DFT results

[transition-state theory on HSE06-D3(BJ)//r2SCAN+rVV10 with a ωB97M-V cluster correction] 4H-SiC(0001) surface with each topmost Si atom terminated by one H atom, etch step (*C)3SiH + H2O(g) → (*C)3Si(OH) + H2(g) (H2O replacing H), 0.98 nm² surface cell (remark: r2SCAN+rVV10 missed its lab check on barriers; on the hexagonally stacked one of this polytype's two terraces): log10 reaction rate (s⁻¹ per free site, from gas, 1 Torr, 25 °C) = -24.0, log10 reaction rate (s⁻¹ per free site, from gas, 1 Torr, 250 °C) = -12.8, log10 reaction rate (s⁻¹ per free site, from gas, 1 Torr, 600 °C) = -6.7, common logarithm of the rate coefficient in s⁻¹ for crossing the barrier from the adsorbed state at 25 °C = -18.0
[HSE06 on r2SCAN geometries] low-density non-crystalline InGaZnO4 (mass density 5.53 g/cm³), Ga atom (bonded to 5 O; 3.78 Å from the defect) at interstitial H (charge -1; as H on metal; nearest metals In at 1.9 Å, In at 2.3 Å, Ga at 3.2 Å, In at 3.2 Å and In at 3.3 Å) (remark: such values missed their lab check; a learned potential made the glass; usually not the lowest form at this charge; the sign means little, as η is near 1): ⁷¹Ga quadrupolar coupling constant C_Q = 6.5 MHz